Relaxed structures from a DFT study of these cases:
- an O vacancy with added 2 H near the interface of SiO2 on Si(001) (model 3)
- an O vacancy near the interface of SiO2 on Si(001) (model 3)

They can include metastable forms and reference structures, such as a clean host or a free molecule. Learned potentials proposed many of the starting structures, and made any amorphous part.

A periodic cell (H8O68Si133, charge +3, net moment 1 μB), relaxed in r2SCAN:
209
Lattice="10.8886 0 0 0 10.8886 0 0.5359 0.1607 30.0152" pbc="T T T"
O 2.788 8.225 0.118
O 8.264 2.761 0.228
Si 1.649 7.149 0.632
Si 3.917 9.336 0.631
Si 1.31 1.312 0.689
Si 9.166 9.1 0.716
Si 7.215 1.621 0.821
Si 9.334 3.873 0.807
Si 4.349 4.066 0.761
Si 7.441 7.414 0.763
Si 2.769 5.429 1.872
Si 5.561 8.239 1.933
Si 2.836 0.075 1.969
Si 8.275 5.574 2.011
Si 0.077 8.234 1.995
Si 8.305 10.87 2.045
Si 10.915 2.694 2.067
Si 5.668 2.788 2.155
Si 1.437 4.115 3.323
Si 4.199 6.802 3.256
Si 1.446 9.62 3.343
Si 9.615 1.341 3.449
Si 4.205 1.401 3.371
Si 9.696 6.826 3.4
Si 6.84 9.603 3.383
Si 6.957 4.221 3.451
Si 2.835 8.198 4.628
Si 2.821 2.776 4.693
Si 5.52 5.526 4.742
Si 8.259 8.215 4.689
Si 0.12 0.034 4.778
Si 5.531 0.059 4.768
Si 8.285 2.778 4.753
Si 0.134 5.463 4.75
Si 1.474 1.421 6.089
Si 6.9 1.433 6.099
Si 4.172 4.14 6.073
Si 9.657 4.111 6.107
Si 1.501 6.86 6.053
Si 6.907 6.877 6.083
Si 4.162 9.549 6.059
Si 9.612 9.563 6.084
Si 8.267 0.058 7.442
Si 5.537 2.791 7.435
Si 2.835 5.507 7.441
Si 8.271 5.487 7.419
Si 5.539 8.229 7.438
Si 11 8.205 7.407
Si 2.821 10.927 7.423
Si 11.006 2.76 7.468
Si 4.174 1.419 8.768
Si 9.624 1.407 8.822
Si 1.479 4.135 8.797
Si 6.912 4.138 8.793
Si 9.648 6.842 8.764
Si 4.196 6.864 8.812
Si 1.452 9.573 8.783
Si 6.888 9.599 8.795
Si 5.524 0.093 10.136
Si 2.84 2.775 10.149
Si 10.997 5.485 10.135
Si 8.27 8.203 10.093
Si 8.258 2.782 10.174
Si 5.567 5.496 10.155
Si 2.818 8.232 10.155
Si 10.994 10.926 10.158
Si 1.472 1.419 11.501
Si 6.853 1.444 11.528
Si 4.213 4.13 11.512
Si 9.643 4.148 11.516
Si 1.476 6.826 11.496
Si 6.948 6.854 11.493
Si 9.603 9.545 11.468
Si 4.164 9.64 11.498
Si 11.005 2.776 12.849
Si 10.94 8.148 12.806
Si 5.576 8.267 12.761
Si 8.212 10.904 12.789
Si 2.812 0.096 12.909
Si 2.869 5.487 12.861
Si 8.293 5.5 12.897
Si 5.528 2.815 12.955
Si 9.557 1.392 14.089
Si 4.267 6.934 14.124
Si 1.385 9.525 14.101
Si 1.505 4.11 14.222
Si 6.882 9.57 14.201
Si 4.15 1.465 14.341
Si 6.943 4.185 14.307
Si 9.647 6.84 14.295
Si 2.813 8.236 15.408
Si 10.846 10.836 15.394
Si 8.294 2.72 15.581
Si 11.061 5.464 15.605
Si 5.71 5.76 15.577
Si 8.281 8.263 15.601
Si 5.552 10.944 15.581
Si 2.973 3.006 15.73
O 1.001 0.886 16.245
Si 10.078 3.675 16.738
Si 4.146 4.666 16.805
Si 1.811 6.668 16.802
Si 4.01 9.664 16.788
Si 7.14 1.158 16.932
Si 9.363 9.856 16.899
Si 6.901 7.138 17.114
Si 0.793 2.061 17.337
O 2.294 2.683 17.259
O 2.975 5.673 17.375
O 8.253 10.945 17.459
H 3.138 10.548 17.615
O 4.901 4.05 18.12
O 1.226 7.467 18.112
O 6.444 1.844 18.262
Si 5.337 8.525 18.278
O 10.08 9.233 18.267
H 8.514 4.489 18.432
Si 8.327 5.942 18.609
O 0.406 1.308 18.733
O 9.728 6.686 18.862
Si 10.789 7.913 18.868
Si 5.59 2.954 19.04
O 4.596 7.431 19.272
O 5.821 9.726 19.328
O 4.476 2.317 20.014
O 6.616 3.771 20.023
Si 10.769 1.184 20.235
O 9.155 0.951 20.366
O 11.195 8.164 20.432
O 7.946 5.86 20.472
H 8.214 6.67 20.931
Si 4.615 7.24 20.859
Si 5.57 10.009 20.903
O 11.176 2.535 21.009
O 0.553 10.775 20.993
Si 6.689 4.889 21.138
O 5.492 5.93 21.261
O 4.355 10.995 21.345
O 3.108 6.991 21.384
Si 10.825 9.353 21.437
Si 4.194 1.719 21.477
O 1.753 4.669 21.453
O 9.202 9.453 21.513
O 6.907 10.725 21.465
Si 8.488 10.925 21.528
O 5.273 8.547 21.576
O 2.718 2.162 21.964
Si 1.425 3.146 21.96
Si 2.482 5.828 22.293
O 5.267 2.299 22.557
O 7.057 4.247 22.57
O 8.879 0.727 22.939
O 0.44 8.982 22.959
O 3.657 5.161 23.157
O 0.833 3.395 23.446
O 1.458 6.566 23.352
Si 6.234 3.164 23.509
Si 0.914 7.903 24.01
H 0.897 2.736 24.143
O 7.234 2.206 24.34
H 10.338 6.192 24.318
Si 8.313 1.006 24.41
O 5.416 4.002 24.623
Si 4.142 4.988 24.677
O 10.362 7.071 24.749
O 7.69 10.512 25.006
O 9.568 1.463 25.32
O 4.506 6.443 25.28
O 1.57 8.485 25.318
O 2.889 4.339 25.449
O 8.486 5.679 25.811
O 6.075 8.528 25.757
H 2.964 10.554 25.796
O 0.895 2.671 26.091
Si 9.335 7.026 26.124
Si 7.323 9.466 26.171
O 8.655 8.425 26.33
Si 4.954 7.525 26.392
Si 2.429 9.354 26.443
Si 10.348 2.077 26.574
Si 2.098 3.624 26.634
O 3.653 8.372 26.877
O 9.495 3.409 27.049
Si 8.859 4.839 27.198
O 3.104 2.689 27.447
O 10.093 6.195 27.434
O 5.33 4.114 27.494
O 1.454 4.825 27.518
O 7.047 10.244 27.534
O 5.677 6.738 27.608
O 1.362 9.763 27.586
O 10.546 0.949 27.691
O 5.324 1.403 27.711
Si 4.582 2.786 28.095
O 7.671 5.02 28.205
Si 6.06 5.329 28.292
Si 6.134 0.257 28.545
Si 0.544 5.648 28.537
Si 11.215 10.604 28.548
O 10.073 9.604 29.113
O 1.347 6.813 29.24
H 7.713 7.301 29.336
O 5.086 10.163 29.27
O 10.504 4.697 29.401
O 7.126 1.039 29.517
H 2.329 2.405 29.681
O 4.466 3.05 29.677
O 1.059 0.306 29.833
O 5.693 5.345 29.845

A periodic cell (H8O68Si133, charge +2), relaxed in r2SCAN:
209
Lattice="10.8886 0 0 0 10.8886 0 0.5359 0.1607 30.0152" pbc="T T T"
O 2.78 8.241 0.095
O 8.23 2.787 0.215
Si 1.296 1.301 0.624
Si 1.638 7.162 0.6
Si 3.915 9.346 0.605
Si 4.332 4.053 0.716
Si 9.158 9.099 0.71
Si 7.204 1.619 0.795
Si 9.287 3.91 0.797
Si 7.425 7.427 0.768
Si 2.768 5.442 1.835
Si 2.825 0.092 1.935
Si 5.549 8.262 1.928
Si 10.909 2.715 2.002
Si 8.242 5.591 2.03
Si 0.072 8.241 1.982
Si 8.306 10.886 2.028
Si 5.642 2.781 2.124
Si 4.182 6.822 3.239
Si 1.426 4.135 3.284
Si 1.435 9.643 3.321
Si 4.185 1.414 3.356
Si 9.613 1.377 3.416
Si 6.916 4.229 3.437
Si 9.684 6.846 3.394
Si 6.833 9.632 3.369
Si 2.826 8.226 4.613
Si 2.808 2.807 4.672
Si 8.275 2.806 4.731
Si 0.133 5.485 4.73
Si 5.5 5.551 4.732
Si 8.254 8.249 4.677
Si 0.112 0.071 4.755
Si 5.523 0.088 4.756
Si 1.492 6.89 6.041
Si 4.155 9.579 6.047
Si 1.461 1.46 6.073
Si 6.893 1.467 6.087
Si 9.646 4.147 6.088
Si 4.155 4.171 6.066
Si 6.897 6.91 6.063
Si 9.605 9.603 6.071
Si 2.813 0.08 7.402
Si 8.263 0.1 7.436
Si 5.533 2.831 7.427
Si 2.829 5.547 7.439
Si 8.268 5.533 7.402
Si 10.995 8.245 7.396
Si 5.54 8.265 7.427
Si 10.997 2.807 7.457
Si 4.16 1.461 8.754
Si 9.619 1.459 8.815
Si 1.467 4.185 8.798
Si 6.913 4.191 8.779
Si 4.199 6.907 8.806
Si 9.639 6.889 8.758
Si 1.45 9.62 8.768
Si 6.885 9.641 8.79
Si 5.509 0.136 10.123
Si 11.001 0.096 10.145
Si 2.834 2.821 10.144
Si 10.993 5.547 10.141
Si 2.828 8.292 10.141
Si 8.274 8.257 10.099
Si 8.256 2.844 10.168
Si 5.574 5.544 10.153
Si 1.479 1.462 11.512
Si 6.819 1.515 11.496
Si 4.21 4.179 11.503
Si 9.653 4.197 11.527
Si 1.482 6.907 11.486
Si 6.947 6.911 11.499
Si 9.609 9.624 11.461
Si 4.161 9.693 11.512
Si 8.183 0.105 12.739
Si 2.871 5.553 12.837
Si 5.568 8.318 12.779
Si 10.991 8.272 12.805
Si 2.829 0.163 12.945
Si 11.022 2.819 12.867
Si 8.307 5.563 12.898
Si 5.5 2.856 12.964
Si 9.517 1.444 14.068
Si 4.25 6.97 14.135
Si 1.567 4.16 14.213
Si 9.705 6.937 14.234
Si 1.415 9.627 14.189
Si 6.881 9.675 14.168
Si 6.928 4.226 14.276
Si 4.139 1.526 14.425
Si 10.823 10.965 15.431
Si 11.116 5.536 15.527
Si 2.839 8.281 15.465
Si 8.331 8.383 15.48
Si 5.579 0.112 15.634
Si 8.296 2.806 15.574
Si 5.708 5.783 15.554
Si 2.971 3.1 15.844
O 0.761 1.297 16.158
Si 9.882 4.033 16.827
Si 1.83 6.691 16.841
Si 4.232 4.718 16.948
Si 7.118 7.073 16.93
Si 4.16 9.586 16.856
Si 9.372 9.904 16.911
Si 7.171 1.251 16.981
O 2.155 2.878 17.324
Si 0.619 2.333 17.395
O 3.027 5.738 17.436
O 8.278 0.122 17.468
H 3.31 10.423 17.76
Si 8.652 5.647 18.069
O 1.137 7.416 18.135
O 6.537 1.964 18.321
O 5.038 4.168 18.274
Si 5.585 8.377 18.252
O 10 9.161 18.254
O 11.152 1.412 18.695
Si 10.691 7.845 18.905
O 9.64 6.615 19.004
H 7.825 4.963 19.061
Si 5.723 3.046 19.204
O 4.923 7.251 19.255
O 5.995 9.62 19.289
O 4.545 2.347 20.059
Si 10.695 1.22 20.218
O 6.721 3.679 20.322
O 9.092 0.979 20.38
O 11.129 8.177 20.444
H 8.844 5.834 20.781
Si 5.607 9.941 20.832
Si 4.876 7.104 20.856
O 0.517 10.799 20.915
O 11.114 2.552 21.016
O 4.325 10.896 21.142
O 3.33 6.805 21.262
Si 4.169 1.601 21.428
O 1.814 4.599 21.412
O 5.841 5.928 21.372
Si 10.799 9.392 21.43
Si 6.97 4.773 21.487
O 5.324 8.51 21.549
O 6.863 10.739 21.464
O 8.461 5.417 21.563
O 9.197 9.54 21.615
Si 8.434 10.978 21.563
O 2.661 2.026 21.829
Si 1.441 3.091 21.914
Si 2.578 5.765 22.21
O 5.124 2.013 22.68
O 6.845 4.021 22.918
O 0.494 9.016 22.93
O 8.75 0.858 22.956
O 3.678 5.081 23.162
O 1.536 6.59 23.192
O 0.956 3.328 23.44
Si 5.997 2.901 23.7
H 9.93 6.352 23.902
Si 0.883 7.835 23.909
H 0.869 2.594 24.052
Si 8.232 0.948 24.466
O 10.252 7.039 24.526
O 6.987 1.96 24.584
Si 4.042 4.902 24.71
O 5.067 3.665 24.792
O 7.8 10.354 24.984
O 9.497 1.471 25.339
O 4.607 6.317 25.267
O 1.413 8.301 25.333
O 2.68 4.541 25.5
H 2.829 10.396 25.625
O 8.51 5.587 25.752
O 6.07 8.472 25.759
Si 9.366 6.942 25.999
O 0.859 2.653 26.121
Si 7.351 9.368 26.164
O 8.655 8.301 26.342
Si 4.946 7.454 26.358
Si 2.341 9.226 26.36
Si 10.314 2.048 26.583
Si 2.058 3.619 26.646
O 3.599 8.277 26.772
O 9.469 3.361 27.119
Si 8.882 4.818 27.174
O 3.183 2.688 27.295
O 10.173 6.144 27.307
O 5.431 4.095 27.491
O 1.347 9.7 27.549
O 7.066 10.203 27.501
O 5.628 6.735 27.64
O 10.531 0.891 27.67
O 5.355 1.385 27.694
O 1.464 4.674 27.723
Si 4.62 2.784 28.03
O 7.719 5.112 28.187
Si 6.097 5.338 28.291
Si 6.161 0.228 28.508
Si 0.522 5.655 28.538
Si 11.211 10.55 28.515
O 10.066 9.567 29.104
O 1.328 6.84 29.211
O 5.104 10.148 29.244
H 7.693 7.322 29.343
O 10.377 4.822 29.409
O 7.153 1.007 29.491
H 2.305 2.36 29.579
O 4.423 3.068 29.609
O 1.066 0.257 29.798
O 5.736 5.32 29.847

A periodic cell (H8O68Si133, charge +4), relaxed in HSE06:
209
Lattice="10.8886 0 0 0 10.8886 0 0.5359 0.1607 30.0152" pbc="T T T"
O 2.793 8.221 0.157
O 8.26 2.768 0.258
Si 1.317 1.312 0.714
Si 1.656 7.143 0.656
Si 9.175 9.111 0.74
Si 3.916 9.334 0.664
Si 7.215 1.626 0.844
Si 9.337 3.876 0.821
Si 4.364 4.073 0.775
Si 7.446 7.423 0.797
Si 2.783 5.432 1.894
Si 2.827 0.067 1.998
Si 8.277 5.577 2.03
Si 0.078 8.231 2.013
Si 5.563 8.241 1.961
Si 10.912 2.691 2.083
Si 8.304 10.873 2.068
Si 5.666 2.787 2.176
Si 1.436 4.115 3.331
Si 4.199 6.805 3.278
Si 4.199 1.401 3.387
Si 9.693 6.827 3.415
Si 1.438 9.616 3.363
Si 6.838 9.607 3.401
Si 9.612 1.346 3.467
Si 6.954 4.225 3.464
Si 2.829 8.197 4.641
Si 2.813 2.775 4.702
Si 8.253 8.214 4.697
Si 0.112 0.033 4.789
Si 5.523 0.061 4.78
Si 8.277 2.78 4.762
Si 0.13 5.461 4.757
Si 5.517 5.525 4.754
Si 1.466 1.421 6.095
Si 6.891 1.436 6.104
Si 4.163 4.139 6.076
Si 9.644 4.116 6.113
Si 1.492 6.859 6.058
Si 6.898 6.878 6.09
Si 4.152 9.551 6.066
Si 9.601 9.563 6.088
Si 8.254 0.057 7.438
Si 5.524 2.791 7.435
Si 2.823 5.505 7.439
Si 8.255 5.488 7.427
Si 5.526 8.228 7.439
Si 10.988 8.202 7.404
Si 2.809 10.926 7.427
Si 10.991 2.76 7.463
Si 4.164 1.419 8.764
Si 9.608 1.409 8.811
Si 1.462 4.136 8.786
Si 6.887 4.138 8.797
Si 9.634 6.848 8.762
Si 4.179 6.864 8.806
Si 1.436 9.569 8.778
Si 6.875 9.601 8.789
Si 5.51 0.088 10.129
Si 2.819 2.774 10.131
Si 10.982 5.485 10.121
Si 2.802 8.229 10.147
Si 8.252 8.208 10.086
Si 10.974 10.927 10.141
Si 8.236 2.775 10.162
Si 5.534 5.497 10.156
Si 1.461 1.409 11.475
Si 6.832 1.443 11.521
Si 4.166 4.127 11.511
Si 9.617 4.151 11.487
Si 1.45 6.828 11.484
Si 6.926 6.856 11.473
Si 4.148 9.634 11.483
Si 9.583 9.561 11.458
Si 5.557 8.261 12.744
Si 10.981 2.77 12.8
Si 10.922 8.163 12.781
Si 8.18 10.901 12.792
Si 2.796 0.089 12.886
Si 5.488 2.807 12.931
Si 2.83 5.501 12.87
Si 8.268 5.497 12.864
Si 9.579 1.385 14.068
Si 4.257 6.93 14.12
Si 1.38 9.52 14.083
Si 1.456 4.066 14.216
Si 9.601 6.864 14.243
Si 6.854 9.554 14.197
Si 4.127 1.449 14.321
Si 6.896 4.194 14.255
Si 2.819 8.247 15.395
Si 10.833 10.81 15.378
Si 8.213 2.706 15.52
Si 11.035 5.546 15.571
Si 5.689 5.742 15.57
Si 8.242 8.235 15.595
Si 5.525 10.93 15.567
Si 2.944 2.983 15.706
O 0.971 0.807 16.306
Si 10.131 3.61 16.408
Si 4.117 4.638 16.774
Si 1.833 6.683 16.793
Si 4.021 9.641 16.805
Si 7.119 1.123 16.919
Si 9.34 9.829 16.861
Si 6.897 7.084 17.12
O 2.269 2.661 17.237
Si 0.788 2.03 17.328
O 2.955 5.649 17.349
O 8.247 10.932 17.422
H 3.15 10.515 17.64
O 4.848 3.977 18.069
O 1.226 7.467 18.087
O 6.446 1.837 18.231
O 10.098 9.239 18.212
H 8.705 4.483 18.314
Si 5.352 8.497 18.298
Si 8.389 5.911 18.587
O 11.181 1.452 18.747
O 9.744 6.718 18.861
Si 10.807 7.943 18.852
Si 5.58 2.937 19.012
O 4.62 7.402 19.282
O 5.827 9.702 19.334
O 6.618 3.815 19.919
O 4.512 2.305 20.025
Si 10.727 1.243 20.27
O 9.123 0.996 20.415
O 8.007 5.779 20.405
O 11.223 8.216 20.398
H 8.402 6.516 20.889
Si 4.644 7.224 20.873
Si 5.571 9.997 20.911
O 0.543 10.817 20.951
O 11.159 2.571 21.056
Si 6.716 4.862 21.101
O 5.563 5.941 21.264
O 4.354 10.987 21.333
O 3.139 6.965 21.378
Si 10.836 9.391 21.416
Si 4.197 1.708 21.483
O 1.752 4.682 21.484
O 9.216 9.469 21.479
O 6.905 10.711 21.468
O 5.273 8.542 21.582
Si 8.48 10.923 21.555
O 2.717 2.163 21.934
Si 1.437 3.159 21.99
Si 2.488 5.841 22.317
O 7.078 4.178 22.505
O 5.252 2.282 22.574
O 0.452 9.014 22.928
O 8.873 0.682 22.977
O 3.656 5.176 23.181
O 1.471 6.618 23.348
Si 6.242 3.149 23.499
O 0.875 3.395 23.481
Si 0.938 7.962 24.002
H 0.942 2.751 24.188
O 7.236 2.196 24.332
Si 8.314 0.999 24.443
H 10.395 6.247 24.354
O 5.452 4.03 24.593
Si 4.164 4.993 24.693
O 10.407 7.126 24.777
O 7.688 10.522 25.059
O 9.57 1.481 25.332
O 4.521 6.445 25.294
O 1.614 8.58 25.274
O 2.932 4.322 25.476
O 8.543 5.697 25.796
O 6.084 8.524 25.791
H 3.011 10.611 25.868
O 0.912 2.673 26.103
Si 9.366 7.049 26.142
Si 7.324 9.465 26.212
Si 4.953 7.527 26.411
O 8.663 8.432 26.36
Si 2.45 9.393 26.457
Si 10.36 2.087 26.584
Si 2.113 3.625 26.654
O 3.649 8.377 26.875
O 9.515 3.425 27.054
Si 8.881 4.855 27.188
O 3.104 2.696 27.487
O 5.345 4.101 27.512
O 1.457 4.83 27.521
O 10.107 6.204 27.451
O 5.65 6.73 27.632
O 1.355 9.765 27.585
O 7.038 10.236 27.574
O 10.551 0.954 27.693
O 5.319 1.398 27.747
Si 4.587 2.786 28.122
O 7.679 5.047 28.172
Si 6.067 5.325 28.299
Si 6.131 0.257 28.58
Si 0.555 5.643 28.553
Si 11.223 10.616 28.555
O 10.088 9.625 29.145
O 1.363 6.792 29.27
O 5.088 10.171 29.316
O 10.514 4.698 29.42
H 7.709 7.303 29.376
O 7.124 1.042 29.547
H 2.37 2.422 29.742
O 4.471 3.061 29.699
O 1.082 0.329 29.823
O 5.725 5.332 29.857

A periodic cell (H8O68Si133, charge +3, net moment 1 μB), relaxed in HSE06:
209
Lattice="10.8886 0 0 0 10.8886 0 0.5359 0.1607 30.0152" pbc="T T T"
O 2.795 8.219 0.15
O 8.262 2.766 0.254
Si 1.319 1.31 0.71
Si 1.658 7.142 0.655
Si 9.179 9.108 0.74
Si 3.919 9.331 0.662
Si 7.217 1.623 0.841
Si 9.336 3.875 0.822
Si 4.364 4.075 0.775
Si 7.451 7.42 0.797
Si 2.785 5.432 1.894
Si 2.83 0.065 1.996
Si 8.281 5.574 2.034
Si 0.083 8.23 2.014
Si 5.567 8.24 1.96
Si 10.916 2.691 2.08
Si 8.308 10.872 2.065
Si 5.669 2.787 2.172
Si 1.443 4.113 3.331
Si 4.205 6.803 3.278
Si 4.204 1.399 3.385
Si 9.7 6.825 3.417
Si 1.445 9.613 3.365
Si 6.844 9.605 3.4
Si 9.618 1.343 3.465
Si 6.959 4.221 3.466
Si 2.838 8.195 4.644
Si 2.822 2.774 4.703
Si 8.262 8.214 4.699
Si 0.12 0.033 4.79
Si 5.532 0.06 4.779
Si 8.286 2.777 4.764
Si 0.141 5.46 4.758
Si 5.524 5.524 4.756
Si 1.475 1.419 6.097
Si 6.901 1.433 6.107
Si 4.172 4.137 6.08
Si 9.66 4.11 6.112
Si 1.504 6.856 6.062
Si 6.909 6.876 6.091
Si 4.164 9.549 6.067
Si 9.611 9.562 6.091
Si 8.266 0.056 7.444
Si 5.536 2.789 7.438
Si 2.836 5.503 7.446
Si 8.273 5.485 7.421
Si 5.54 8.227 7.442
Si 11 8.202 7.409
Si 2.822 10.924 7.426
Si 11.005 2.757 7.471
Si 4.174 1.417 8.768
Si 9.623 1.405 8.82
Si 1.478 4.133 8.797
Si 6.912 4.136 8.79
Si 9.648 6.841 8.762
Si 4.196 6.862 8.812
Si 1.451 9.57 8.78
Si 6.888 9.598 8.795
Si 5.523 0.089 10.133
Si 2.838 2.772 10.142
Si 5.566 5.493 10.149
Si 10.996 5.484 10.13
Si 2.815 8.229 10.149
Si 8.269 8.2 10.088
Si 8.254 2.778 10.167
Si 10.992 10.922 10.151
Si 1.47 1.415 11.489
Si 6.851 1.44 11.523
Si 4.212 4.126 11.501
Si 9.637 4.147 11.502
Si 1.474 6.824 11.49
Si 6.945 6.852 11.483
Si 9.602 9.543 11.459
Si 4.161 9.635 11.489
Si 5.571 8.262 12.748
Si 10.999 2.774 12.826
Si 2.869 5.484 12.847
Si 10.938 8.149 12.796
Si 8.211 10.899 12.779
Si 2.809 0.092 12.893
Si 5.521 2.81 12.943
Si 8.287 5.497 12.881
Si 9.559 1.393 14.069
Si 4.266 6.927 14.112
Si 1.385 9.525 14.09
Si 1.495 4.107 14.193
Si 6.873 9.566 14.185
Si 4.142 1.458 14.325
Si 6.934 4.182 14.286
Si 9.637 6.84 14.273
Si 2.814 8.231 15.392
Si 10.836 10.831 15.374
Si 8.287 2.716 15.548
Si 11.056 5.464 15.568
Si 5.702 5.747 15.567
Si 8.257 8.248 15.581
Si 5.545 10.938 15.564
Si 2.95 2.998 15.701
O 0.968 0.853 16.274
Si 10.07 3.677 16.693
Si 4.126 4.651 16.779
Si 1.802 6.66 16.773
Si 4.016 9.65 16.777
Si 7.138 1.158 16.903
Si 9.344 9.843 16.86
Si 6.893 7.121 17.103
O 2.271 2.677 17.223
Si 0.771 2.064 17.321
O 2.962 5.664 17.343
O 8.247 10.942 17.421
H 3.14 10.533 17.598
O 4.868 4.018 18.09
O 1.208 7.454 18.078
O 6.453 1.855 18.232
O 10.075 9.225 18.219
Si 5.335 8.51 18.277
H 8.533 4.488 18.431
Si 8.334 5.938 18.603
O 0.378 1.369 18.743
Si 10.785 7.92 18.84
O 9.719 6.699 18.869
Si 5.587 2.95 19.013
O 4.601 7.419 19.275
O 5.819 9.707 19.327
O 4.501 2.298 20.003
O 6.6 3.799 19.981
Si 10.755 1.212 20.242
O 9.146 0.971 20.391
O 11.208 8.195 20.393
O 7.939 5.857 20.457
H 8.232 6.649 20.926
Si 4.616 7.235 20.861
Si 5.571 9.998 20.898
O 11.163 2.549 21.036
O 0.549 10.796 20.975
Si 6.685 4.888 21.12
O 5.498 5.933 21.271
O 4.36 10.989 21.338
O 3.111 6.986 21.385
Si 10.832 9.37 21.409
Si 4.199 1.711 21.463
O 1.749 4.676 21.47
O 9.211 9.457 21.492
O 6.91 10.706 21.457
Si 8.486 10.919 21.534
O 5.265 8.544 21.576
O 2.721 2.163 21.929
Si 1.434 3.148 21.965
Si 2.476 5.838 22.304
O 7.054 4.224 22.54
O 5.254 2.292 22.556
O 0.446 8.994 22.928
O 8.865 0.692 22.96
O 3.642 5.176 23.177
O 1.452 6.59 23.351
Si 6.229 3.158 23.495
O 0.874 3.384 23.462
Si 0.921 7.937 23.996
H 0.92 2.713 24.143
O 7.226 2.2 24.326
H 10.348 6.239 24.326
Si 8.305 1.005 24.423
O 5.421 4.008 24.604
Si 4.147 4.99 24.686
O 10.377 7.112 24.762
O 7.686 10.525 25.047
O 9.56 1.486 25.32
O 4.52 6.441 25.288
O 1.588 8.542 25.282
O 2.909 4.337 25.476
O 8.522 5.69 25.8
O 6.077 8.527 25.782
H 2.986 10.587 25.829
O 0.903 2.668 26.106
Si 9.35 7.042 26.133
Si 7.319 9.469 26.199
Si 4.949 7.525 26.401
O 8.652 8.428 26.352
Si 2.434 9.376 26.44
Si 10.349 2.084 26.575
Si 2.102 3.625 26.65
O 3.643 8.373 26.864
O 9.505 3.42 27.053
Si 8.875 4.852 27.191
O 10.1 6.203 27.442
O 3.103 2.7 27.477
O 5.343 4.104 27.509
O 1.447 4.825 27.526
O 5.651 6.733 27.623
O 1.352 9.764 27.576
O 7.032 10.239 27.562
O 10.536 0.943 27.68
O 5.315 1.4 27.745
Si 4.584 2.79 28.117
O 7.676 5.045 28.179
Si 6.064 5.328 28.296
Si 11.219 10.613 28.547
Si 6.13 0.258 28.575
Si 0.547 5.645 28.552
O 10.09 9.619 29.141
O 1.36 6.792 29.267
O 5.091 10.169 29.312
O 10.501 4.703 29.416
H 7.717 7.3 29.375
O 7.127 1.041 29.539
H 2.374 2.417 29.737
O 4.469 3.066 29.694
O 1.08 0.335 29.808
O 5.717 5.339 29.852
